Simulation summary

Task: estimate the r²SCAN+rVV10 result for zinc blende Al0.75Sc0.25N with Gd on 2.08% of the cation sites (stress-free, one quasi-random Al35Sc12GdN48 cell).
Answer: mean q_B(Al) 2.48 e, mean q_B(Sc) 1.86 e, mean q_B(Gd) 1.81 e and mean q_B(N) -2.31 e

Q: What does r²SCAN+rVV10 give for the reaction Si-Si + HF → Si-F + H-Si of one molecule with one Si-Si bond in a-Si:H with 10 at.% H (H12Si108 model) (minimum encountered when sampling such bonds) (remark: barely checked against measurements; a learned potential made the glass; some cells of the glass have a lower form; probably about 0.2 eV too low, to judge by coupled cluster on molecules)?
A: The barrier height ΔE‡ relative to the infinitely separated molecule and glass is 0.22 eV.

Task: estimate the r2SCAN meta-GGA result for an In atom (bonded to 5 O; to 6 O without the defect; 2.62 Å from the defect) at interstitial H (charge +1; as a hydroxyl; nearest metals Ga at 2.5 Å, In at 2.6 Å, In at 2.7 Å, In at 2.9 Å and Ga at 2.9 Å) in InGaZnO4 in the amorphous phase (remark: not checked against measurements; a learned potential made the glass; includes a lasting rearrangement of the glass; without the cell's charged background, about 0.2 eV higher per unit of positive charge; with the core hole its sign may differ).
Answer: initial-state In 1s binding energy relative to the average for indium in the defect-free film 0.21 eV and initial-state chemical shift of the In 1s XPS binding energy from the same atom's defect-free value 0.05 eV

Task: estimate the RPBE ΔSCF on r²SCAN+rVV10 geometries result for an F atom (bonded to 3 Mo of the surface) of the adsorbed product of the step WF6 → WF5* + F* on O-covered Mo(110) (0.50 ML, threefold sites, 2×1) (0.89 nm⁻² coverage) (remark: its lab check passed, but had no case like this; the product may have lower forms).
Answer: fluorine 1s electron binding energy below the Fermi level after calibration against a single experimental peak 684.33 eV

Q: What does DFT-LDA give for B3-type GaN with La at 8.33% cation-site occupancy (relaxed lattice parameters and positions (zero stress), one Ga44La4N48 SQS, no configurational averaging) (remark: not checked against measurements; sensitive to the k-mesh or electronic state)?
A: The relative energy (wurtzite phase = 0) is 14.7 meV per formula unit.

Q: What does r2SCAN meta-GGA give for polar orthorhombic (Pca21) ZrO2 with In on 3.12% of the cation sites and Ta on 3.12% of the cation sites (stress-free, one quasi-random Zr30InTaO64 cell, single domain, axis 1 the long one and 3 along the polarization as counted from fluorite) (remark: not checked against measurements)?
A: The piezoelectric charge coefficient (d33) is -1.9 pm/V, the piezoelectric charge coefficient (d31) is -4.8 pm/V, the piezoelectric charge coefficient (d32) is -2.8 pm/V, the piezoelectric charge coefficient (d15) is -4.0 pm/V, the piezoelectric charge coefficient (d24) is 8.5 pm/V and the clamped-film piezoelectric coefficient d33,f along c is -4.04 pm/V.

Task: estimate the RPBE//r²SCAN+rVV10 result for the reaction N-H* + N-AlMe2* → (N)2AlMe* + CH4 (later ligand exchange; following N-H* + AlMe3 → N-AlMe2* + CH4; the grafted Al is bonded to one N and one NH2 of the surface) on AlN(10-10), outermost Al atoms each bonded to one NH2, outermost N atoms each bonded to one H (0.93 nm² surface cell) (remark: r2SCAN+rVV10 missed its lab check on barriers; a higher saddle may lie on the way; a lower path may exist).
Answer: E_act 1.51 eV and activation energy of the reverse reaction starting from the adsorbed products 1.42 eV

Task: estimate the rev-vdW-DF2 result for the surface reaction SiOC(CF3)(CHC(CF3)(O))(ads) → hfac(ads) + Si(ads) on Ir(211) (hfac: hexafluoroacetylacetonate).
Answer: transition-state O–Si bond length for the bond being broken 2.21 angstrom, ν‡ (magnitude of the imaginary frequency, fixed slab) 77 1/cm, net Bader charge of the adsorbate at the transition state 0.21 e and ZPE difference between transition state and initial state -0.04 eV

Task: estimate the RPBE//rev-vdW-DF2 result for the dissociation of adsorbed Al(C2H5)2(acac) into adsorbed Al(C2H5)2 and adsorbed acac on Al/Sc-terminated Al3Sc(111) (acac: acetylacetonate) (remark: this method puts whole depositions too far uphill).
Answer: ΔE_r (each adsorbed species calculated separately) -0.67 eV

Task: estimate the HSE06//r²SCAN+rVV10 result for the reaction HCl(g) → HCl(surface, split or whole) on initially bare α-Al2O3(0001), after adsorbing 10.2 HCl per nm² (1.37 nm² cell) (remark: not checked against measurements; a rebuilt layer, which a real surface needn't reach).
Answer: average reaction energy from zero to this coverage -1.04 eV and mean energy of reaction for raising the coverage from 7.3 per nm² to this value -0.25 eV

Q: What does r²SCAN ΔSCF on r²SCAN+rVV10 geometries give for an I atom (bonded to Hf, and to 3 Ru of the surface; one of 2 alike) of intact adsorbed HfI4 on Ru(0001)-(2×2) with 0.25 ML of O in hcp sites (0.99 nm⁻² coverage) (remark: its lab check passed, but had no case like this; partly dissociated, with a bond stretched by over 18%; a bond of the surface opens)?
A: The iodine 3d5/2 electron binding energy below the Fermi level after calibration against a single experimental peak is 620.01 eV.

Q: What does DD-RSH-CAM give for a La-for-Ge substitution (LaGe) in rhombohedral germanium telluride (remark: a further charge may be stable; this method missed its lab check)?
A: The highest stable charge state is 1 e and the lower limit of the stable charge states is 0.00 e.

Task: estimate the r²SCAN+rVV10 with PBEsol's Born charges and ε∞ result for TiO2 in the anatase structure ((001) film clamped to the lattice of SrRuO3, space group P41212, the ideal anatase cell's axes a ≤ b, single domain at 0 K and fixed strain) (remark: this method missed its lab check).
Answer: secant permittivity along the film normal between ±1 MV/cm 50.8, out-of-plane ΔP at 1 MV/cm 4.41 μC/cm2 and ESD (1 MV/cm, field normal to film) 2.16 J/cm³

Task: estimate the r²SCAN ΔSCF on r²SCAN+rVV10 geometries result for a surface Co atom (bonded to 9 Co, and to S of the adsorbate; level with the adsorbate-free surface's top heavy atom) beside reacted thiophene (rearranged) on clean Co(0001) surface (1.19 nm⁻² coverage) (remark: its lab check passed, but had no case like this; other products may be lower; about the mean of a spin-split line).
Answer: XPS chemical shift of Co 2p3/2 from the substrate component -0.03 eV, initial-state Co 2p3/2 chemical shift referenced to the substrate signal -0.10 eV and final-state contribution to the Co 2p3/2 core-level shift relative to the substrate peak 0.07 eV

Q: What does scalar-relativistic r²SCAN give for an isolated neutral Y–Y atom pair (lowest state identified, spin-unrestricted SCF)?
A: The ⟨S²⟩ at 2.2 Å is 0.00, the ⟨S²⟩ at 2.4 Å is 6.06 and the ⟨S²⟩ at 2.6 Å is 6.02.

Q: What does HSE06 hybrid DFT give for a Fe-for-Sn substitution (FeSn) in rutile tin dioxide (charge -1, spin 5/2, about D2h symmetry, nucleus: Sn with 6 O at 2.06 to 2.07 Å, 5.86 Å from the atom with the most spin, mean of 4 alike)?
A: The spin density integrated over the atom's Voronoi cell is 0.000 electrons.